ordered In₀.₂₅Al₀.₇₅P (space group #215), Cr-on-Al substitution (Cr_Al), chemically ordered alloy by DFT (r2SCAN) -> d_min(Cr–P), q = +1 2.33 Å, Cr displacement from the ideal lattice site, charge state +1 0.01 Å, d_min(Cr–P), q = 0 2.38 Å, Cr displacement from the ideal lattice site, charge state 0 0.02 Å, d_min(Cr–P), q = -1 2.42 Å, Cr displacement from the ideal lattice site, charge state -1 0.01 Å